Relaxed structures from a DFT study of a free-standing (111) film of 10 cation layers cut from polar orthorhombic (Pca21) Hf0.5Zr0.5O2; polar axis c, Hf and Zr in alternate planes, with 1 × (OH⁻ added on the positive face and H⁺ added on the negative face) per 45 Å² cell

They can include metastable forms, forms that only their symmetry keeps from distorting, and reference structures, such as a clean host or a free molecule. Many lattices were held, and may come from another functional. Learned potentials proposed many of the starting structures, and made any amorphous part.

A film (2 H, 20 Hf, 81 O and 20 Zr atoms), relaxed in r2SCAN+rVV10:
123
Lattice="7.1419 0 0 3.5415 6.3552 0 0 0 44.6" pbc="T T F"
H 5.727 5.356 7.001
O 5.724 4.608 7.609
O 0.753 0.356 8.067
O 8.714 5.726 8.109
O 3.666 2.546 8.267
Zr 3.613 4.907 8.743
Hf 5.25 1.299 9.027
Zr 1.842 1.738 9.018
O 6.875 2.607 9.015
Hf 7.185 4.658 9.135
O 3.371 0.314 9.658
O 9.087 3.754 9.799
O 5.047 4.701 10.107
O 6.366 0.053 10.274
O 4.635 2.075 10.922
O 1.592 1.439 11.043
O 7.246 4.637 11.315
Zr 3.487 0.467 11.805
Zr 5.348 3.711 11.903
Hf 8.82 3.38 11.963
Hf 7.178 0.243 12.094
O 3.33 4.515 12.216
O 6.968 2.306 12.592
O 5.461 5.784 12.786
O 5.173 0.227 12.898
O 2.861 2.047 13.146
O 8.171 4.091 13.894
O 5.16 3.443 14.008
O 7.256 0.302 14.325
Zr 7.033 2.479 14.732
Zr 8.923 5.722 14.841
Hf 5.231 5.376 14.925
Hf 3.592 2.271 15.032
O 3.365 0.17 15.069
O 3.375 4.318 15.551
O 5.449 1.444 15.714
O 1.598 2.223 15.823
O 6.418 4.067 16.108
O 8.716 5.465 16.949
O 4.609 6.092 16.857
O 3.668 2.314 17.266
Zr 3.449 4.495 17.687
Zr 1.793 1.387 17.781
Hf 5.243 1.036 17.867
O 6.923 2.18 18
Hf 7.147 4.289 17.982
O 6.933 6.334 18.499
O 9.003 3.46 18.66
O 5.155 4.23 18.776
O 9.973 6.082 19.053
O 4.627 1.751 19.802
O 1.588 1.126 19.894
O 7.224 4.328 20.218
Zr 3.463 0.156 20.634
Zr 5.349 3.401 20.731
Hf 8.799 3.051 20.815
O 3.336 4.195 20.945
Hf 3.56 6.304 20.927
O 6.947 1.993 21.447
O 5.416 5.476 21.607
O 8.71 6.245 21.723
O 2.847 1.743 21.999
O 5.143 3.14 22.843
O 8.182 3.764 22.751
O 3.637 6.342 23.164
Zr 7.017 2.169 23.582
Zr 8.903 5.416 23.679
Hf 5.211 5.065 23.761
Hf 3.574 1.963 23.875
O 6.891 6.21 23.892
O 3.359 4.008 24.394
O 5.428 1.135 24.555
O 1.582 1.903 24.669
O 6.402 3.758 24.947
O 4.598 5.777 25.697
O 8.696 5.156 25.791
O 3.648 2.002 26.112
Zr 3.429 4.185 26.527
Zr 1.773 1.075 26.625
Hf 5.223 0.725 26.714
O 6.904 1.869 26.837
Hf 7.125 3.979 26.824
O 6.914 6.022 27.346
O 1.839 3.152 27.501
O 5.135 3.917 27.619
O 9.959 5.771 27.892
O 4.613 1.438 28.648
O 1.565 0.818 28.738
O 7.199 4.012 29.065
Zr 6.982 6.195 29.483
Hf 1.635 2.738 29.65
Zr 5.32 3.097 29.578
O 3.315 3.883 29.783
Hf 3.536 5.991 29.771
O 6.921 1.682 30.291
O 5.387 5.174 30.455
O 8.688 5.92 30.564
O 2.847 1.441 30.831
O 8.183 3.428 31.596
O 5.14 2.854 31.704
O 3.605 6.036 32.009
Zr 6.992 1.861 32.409
Zr 8.882 5.086 32.53
Hf 3.557 1.675 32.702
Hf 5.171 4.78 32.651
O 6.871 5.899 32.731
O 3.329 3.689 33.253
O 5.394 0.838 33.381
O 1.577 1.533 33.489
O 6.437 3.453 33.797
O 8.689 4.898 34.626
O 4.54 5.475 34.566
O 3.641 1.738 34.966
Zr 1.725 0.858 35.424
Hf 5.127 0.374 35.458
Zr 3.415 3.845 35.471
O 6.828 1.477 35.737
Hf 6.972 3.726 35.69
O 1.678 2.865 36.236
O 6.828 5.865 36.173
O 5.117 3.555 36.455
O 9.784 5.432 36.815
H 10.251 5.726 37.599

A film (2 H, 20 Hf, 81 O and 20 Zr atoms), relaxed in r2SCAN+rVV10:
123
Lattice="7.1419 0 0 3.5415 6.3552 0 0 0 44.7" pbc="T T F"
H 5.737 5.355 7.014
O 5.733 4.608 7.621
O 0.763 0.356 8.078
O 8.722 5.726 8.122
O 3.675 2.546 8.28
Zr 3.622 4.907 8.755
Hf 5.258 1.299 9.039
Zr 1.851 1.738 9.03
O 6.884 2.607 9.027
Hf 7.193 4.657 9.148
O 3.38 0.313 9.671
O 9.095 3.754 9.811
O 5.055 4.7 10.119
O 6.376 0.053 10.285
O 4.644 2.074 10.934
O 1.601 1.438 11.056
O 7.255 4.637 11.329
Zr 3.495 0.467 11.817
Zr 5.356 3.71 11.917
Hf 8.828 3.379 11.974
Hf 7.186 0.242 12.105
O 3.338 4.514 12.229
O 6.976 2.305 12.605
O 5.469 5.783 12.798
O 5.182 0.226 12.908
O 2.869 2.046 13.158
O 8.178 4.09 13.906
O 5.167 3.443 14.02
O 7.264 0.302 14.336
Zr 7.04 2.478 14.744
Hf 5.238 5.375 14.937
Zr 8.931 5.721 14.85
Hf 3.599 2.271 15.044
O 3.372 0.169 15.08
O 3.383 4.318 15.562
O 5.456 1.443 15.725
O 1.606 2.222 15.834
O 6.425 4.067 16.118
O 4.616 6.092 16.868
O 8.723 5.464 16.958
O 3.676 2.314 17.278
Zr 3.456 4.495 17.699
Zr 1.801 1.387 17.792
Hf 5.251 1.035 17.876
O 6.93 2.18 18.009
Hf 7.154 4.289 17.99
O 6.94 6.334 18.507
O 9.01 3.459 18.67
O 5.163 4.231 18.785
O 9.979 6.082 19.063
O 4.634 1.75 19.811
O 1.595 1.125 19.904
O 7.231 4.328 20.225
Zr 3.47 0.155 20.641
Zr 5.356 3.401 20.74
Hf 8.805 3.05 20.824
Hf 3.567 6.304 20.937
O 3.343 4.195 20.954
O 6.954 1.993 21.456
O 5.423 5.475 21.615
O 8.717 6.245 21.731
O 2.854 1.742 22.007
O 8.189 3.763 22.759
O 5.149 3.14 22.851
O 3.643 6.341 23.173
Zr 7.023 2.169 23.591
Zr 8.909 5.415 23.686
Hf 5.218 5.065 23.769
Hf 3.58 1.963 23.883
O 6.897 6.209 23.9
O 3.366 4.007 24.402
O 5.435 1.134 24.563
O 1.588 1.902 24.677
O 6.409 3.757 24.954
O 4.606 5.776 25.705
O 8.703 5.154 25.798
O 3.656 2 26.121
Zr 3.437 4.184 26.535
Zr 1.781 1.073 26.634
Hf 5.231 0.723 26.719
O 6.912 1.867 26.844
Hf 7.133 3.976 26.829
O 6.922 6.019 27.353
O 1.847 3.15 27.508
O 5.143 3.915 27.625
O 9.969 5.77 27.898
O 1.574 0.815 28.745
O 4.622 1.435 28.654
O 7.207 4.008 29.072
Zr 6.991 6.192 29.487
Zr 5.33 3.092 29.585
Hf 1.645 2.735 29.656
O 3.324 3.88 29.789
Hf 3.544 5.989 29.777
O 6.932 1.678 30.303
O 5.395 5.172 30.461
O 8.699 5.916 30.564
O 2.858 1.437 30.835
O 8.203 3.42 31.604
O 5.148 2.853 31.707
O 3.613 6.033 32.022
Zr 7.003 1.859 32.425
Zr 8.889 5.084 32.53
Hf 5.182 4.777 32.65
Hf 3.56 1.671 32.709
O 6.88 5.897 32.725
O 3.35 3.686 33.269
O 5.394 0.842 33.383
O 1.588 1.529 33.508
O 6.454 3.461 33.786
O 8.703 4.902 34.613
O 4.566 5.47 34.588
O 3.641 1.722 34.983
Hf 5.144 0.373 35.462
Zr 1.729 0.85 35.452
Zr 3.436 3.843 35.472
O 6.857 1.485 35.682
Hf 6.987 3.72 35.683
O 6.872 5.847 36.206
O 1.697 2.892 36.277
O 5.142 3.514 36.441
O 9.896 5.49 36.823
H 9.605 5.185 37.686

A film (2 H, 20 Hf, 81 O and 20 Zr atoms), relaxed in r2SCAN+rVV10:
123
Lattice="7.1419 0 0 3.5415 6.3552 0 0 0 44.5" pbc="T T F"
H 5.723 3.854 6.979
O 5.676 4.623 7.554
O 8.723 5.702 8.04
O 0.702 0.364 8.059
O 3.693 2.548 8.174
Zr 3.612 4.896 8.67
Zr 1.855 1.731 8.937
O 6.877 2.612 8.901
Hf 5.271 1.271 8.961
Hf 7.179 4.66 9.063
O 3.376 0.316 9.573
O 9.081 3.738 9.722
O 5.041 4.736 10.054
O 6.319 0.043 10.239
O 4.628 2.084 10.843
O 1.588 1.428 10.963
O 7.248 4.634 11.235
Zr 3.492 0.465 11.728
Zr 5.344 3.713 11.832
Hf 8.819 3.372 11.888
Hf 7.182 0.237 12.029
O 3.327 4.51 12.154
O 6.968 2.302 12.516
O 5.47 5.78 12.72
O 5.168 0.232 12.835
O 2.857 2.039 13.071
O 8.167 4.087 13.817
O 5.158 3.437 13.935
O 7.256 0.297 14.251
Zr 7.031 2.474 14.657
Zr 8.92 5.716 14.767
Hf 5.231 5.37 14.854
O 3.363 0.166 15.004
Hf 3.59 2.265 14.959
O 3.374 4.312 15.477
O 5.449 1.439 15.641
O 1.596 2.218 15.748
O 6.418 4.061 16.033
O 4.607 6.087 16.783
O 8.715 5.459 16.875
O 3.667 2.31 17.193
Zr 3.447 4.49 17.614
Zr 1.792 1.382 17.706
Hf 5.242 1.031 17.792
O 6.922 2.175 17.926
Hf 7.146 4.284 17.907
O 6.932 6.329 18.423
O 9.002 3.455 18.585
O 5.154 4.226 18.701
O 9.971 6.078 18.978
O 4.625 1.746 19.727
O 1.587 1.121 19.819
O 7.223 4.324 20.142
Zr 3.461 0.151 20.558
Hf 8.797 3.046 20.739
Zr 5.348 3.397 20.656
O 3.335 4.191 20.869
Hf 3.559 6.3 20.851
O 6.946 1.988 21.37
O 5.414 5.471 21.531
O 8.709 6.24 21.647
O 2.846 1.738 21.924
O 8.181 3.759 22.674
O 5.141 3.136 22.767
O 3.636 6.337 23.088
Zr 7.016 2.164 23.504
Zr 8.902 5.411 23.602
Hf 5.21 5.06 23.685
Hf 3.572 1.958 23.8
O 6.89 6.204 23.816
O 3.358 4.002 24.318
O 5.427 1.13 24.479
O 1.58 1.897 24.593
O 6.401 3.752 24.87
O 4.597 5.771 25.621
O 8.695 5.151 25.714
O 3.647 1.996 26.037
Zr 1.772 1.068 26.548
Zr 3.428 4.179 26.452
Hf 5.222 0.72 26.637
Hf 7.124 3.973 26.746
O 6.903 1.863 26.761
O 6.913 6.016 27.27
O 1.838 3.146 27.424
O 5.134 3.911 27.542
O 9.958 5.766 27.815
O 4.612 1.432 28.572
O 1.565 0.812 28.661
O 7.198 4.006 28.988
Zr 6.982 6.189 29.406
Zr 5.32 3.09 29.502
Hf 1.635 2.732 29.572
O 3.314 3.876 29.705
Hf 3.536 5.984 29.693
O 6.92 1.675 30.214
O 5.386 5.168 30.377
O 8.688 5.913 30.486
O 2.846 1.434 30.754
O 8.181 3.421 31.518
O 5.138 2.847 31.627
O 3.604 6.029 31.931
Zr 6.99 1.854 32.332
Zr 8.881 5.079 32.452
Hf 3.555 1.667 32.626
Hf 5.17 4.773 32.573
O 6.87 5.892 32.653
O 3.327 3.682 33.175
O 5.392 0.83 33.303
O 1.575 1.526 33.412
O 6.435 3.446 33.72
O 8.687 4.89 34.548
O 4.538 5.468 34.488
O 3.639 1.731 34.89
Zr 1.722 0.851 35.347
Hf 5.125 0.367 35.38
Zr 3.413 3.838 35.392
Hf 6.969 3.719 35.612
O 6.826 1.469 35.659
O 6.826 5.857 36.096
O 1.675 2.858 36.158
O 5.114 3.549 36.377
O 9.781 5.424 36.737
H 10.249 5.719 37.521

A film (2 H, 20 Hf, 81 O and 20 Zr atoms), relaxed in r2SCAN+rVV10:
123
Lattice="7.1419 0 0 3.5415 6.3552 0 0 0 44.8" pbc="T T F"
H 8.656 3.82 7.018
O 8.103 3.362 7.66
O 0.978 0.135 8.223
O 8.773 5.85 8.298
O 3.663 2.615 8.464
Zr 1.757 1.777 9.049
Zr 3.473 4.978 9.067
Hf 5.13 1.37 9.261
Hf 7.322 4.577 9.339
O 6.798 2.531 9.435
O 3.383 0.266 9.822
O 9.089 3.782 10.089
O 5.19 4.56 10.065
O 6.387 0.039 10.466
O 1.591 1.434 11.178
O 4.56 2.075 11.155
O 7.27 4.645 11.514
Zr 3.463 0.451 11.958
Zr 5.381 3.721 12.027
Hf 8.843 3.347 12.162
Hf 7.187 0.268 12.288
O 3.376 4.506 12.32
O 6.962 2.313 12.765
O 5.45 5.77 12.934
O 5.174 0.216 13.066
O 2.823 2.023 13.344
O 8.183 4.082 14.079
O 5.157 3.436 14.159
O 7.262 0.3 14.495
Zr 7.029 2.48 14.909
Zr 8.916 5.726 15.006
Hf 5.227 5.359 15.092
O 3.36 0.158 15.237
Hf 3.589 2.266 15.206
O 3.376 4.312 15.719
O 5.446 1.439 15.886
O 1.593 2.219 16.005
O 6.409 4.057 16.279
O 4.61 6.082 17.026
O 8.713 5.457 17.12
O 3.666 2.305 17.439
Zr 3.446 4.488 17.857
Hf 5.241 1.027 18.041
Zr 1.789 1.378 17.955
O 6.92 2.173 18.173
Hf 7.145 4.281 18.155
O 6.931 6.326 18.673
O 9.001 3.453 18.834
O 5.152 4.222 18.948
O 9.975 6.076 19.224
O 4.627 1.742 19.976
O 1.587 1.119 20.069
O 7.222 4.32 20.39
Zr 3.462 0.149 20.809
Zr 5.347 3.394 20.905
Hf 8.798 3.044 20.99
O 3.335 4.189 21.119
Hf 3.559 6.298 21.101
O 6.946 1.986 21.622
O 5.414 5.469 21.782
O 8.71 6.236 21.897
O 2.848 1.737 22.175
O 8.184 3.757 22.926
O 5.143 3.135 23.019
O 3.636 6.335 23.34
Zr 7.017 2.163 23.757
Hf 5.211 5.059 23.938
Zr 8.903 5.409 23.856
Hf 3.573 1.958 24.052
O 6.891 6.204 24.067
O 3.36 4.002 24.574
O 5.428 1.13 24.732
O 1.582 1.895 24.846
O 6.404 3.752 25.123
O 4.601 5.771 25.876
O 8.698 5.152 25.969
O 3.649 1.996 26.292
Zr 3.431 4.18 26.709
Zr 1.775 1.069 26.804
Hf 5.225 0.721 26.891
O 6.906 1.864 27.014
Hf 7.126 3.974 27
O 6.916 6.016 27.525
O 1.84 3.147 27.68
O 5.137 3.911 27.798
O 9.962 5.767 28.071
O 4.617 1.433 28.828
O 1.568 0.814 28.918
O 7.201 4.007 29.244
Zr 6.985 6.19 29.661
Hf 1.638 2.734 29.829
Zr 5.324 3.091 29.76
O 3.318 3.878 29.962
Hf 3.538 5.986 29.952
O 6.924 1.676 30.473
O 5.389 5.17 30.635
O 8.691 5.914 30.743
O 2.851 1.436 31.011
O 8.186 3.423 31.777
O 5.142 2.85 31.886
O 3.607 6.031 32.191
Zr 6.995 1.857 32.593
Zr 8.884 5.081 32.71
Hf 5.173 4.776 32.832
Hf 3.559 1.671 32.882
O 6.874 5.895 32.912
O 3.332 3.685 33.435
O 5.395 0.834 33.562
O 1.579 1.529 33.67
O 6.44 3.449 33.979
O 4.543 5.471 34.748
O 8.692 4.894 34.807
O 3.644 1.734 35.148
Hf 5.129 0.37 35.639
Zr 1.728 0.853 35.605
Zr 3.418 3.841 35.652
O 6.831 1.473 35.917
Hf 6.975 3.722 35.872
O 1.68 2.861 36.418
O 6.831 5.861 36.355
O 5.12 3.551 36.637
O 9.786 5.428 36.996
H 10.252 5.721 37.782
